DFT results

At the rVV10 level, GeSnO (P3m1) shows a computed energy gap of 0.00 eV.